Computed values

crystal & functional & remark & surface exchange barrier [eV] \\
\hline
a single Co adatom on Cu(110) & DFT (PBEsol) & the same calculation in r2SCAN+rVV10 missed its lab check on barriers; the adatom is metastable, as it's lower once it enters or rearranges the surface & 0.370 \\
zinc adatom on gold (100) & r2SCAN+rVV10 & this method missed its lab check on barriers; a lower route may have been missed & 0.267 \\